DFT results

1. tetragonal ZnCd3Se4 (space group No. 121), nanosheet, 3L: PBE+D3(BJ) electron affinity 4.64 eV
2. L12 LaPd3 (space group No. 221), (111) facet, 4.9 Å thick layer: PBE N(E) within ~0.2 eV of EF 0.336 states/eV per atom
3. monoclinic AlBN2 (space group No. 8), (010) facet, 5.4 Å thick layer: HSE06@PBE electron affinity 2.58 eV
4. L11 CoPt (space group R-3m), (11-20) surface, 5.3 Å film: LDA net spin moment 1.13 Bohr magnetons per atom
5. Ge4H, nanosheet: PBE unit cell dimension a 4.061 Å, z_max − z_min of the atomic positions 13.90 Å
6. monoclinic Zr2SnGeSi2N8 (space group No. 6): MACE-MPA-0 (machine-learned potential) cell volume per atom 14.0 Å³/atom
7. rhombohedral Na4O12I3Br (space group No. 146): MACE-MPA-0 (machine-learned potential) polycrystalline shear modulus in the Voigt-Reuss-Hill approximation 14.11 GPa, Young's modulus E in the Hill approximation 34.48 GPa, largest normal-mode wavenumber at the simulation cell's Brillouin-zone center 758.9 1/cm, E_mix (ref. NaO3Br and NaO3I, both P213) 2.129 meV/atom, Poisson's ratio νH in the Hill approximation 0.222, polycrystalline longitudinal sound velocity 3.245 km/s
8. orthorhombic zirconium titanate (ZrTiO4) (space group No. 51), (100) facet, 9.7 Å thick layer: r2SCAN IP 6.69 eV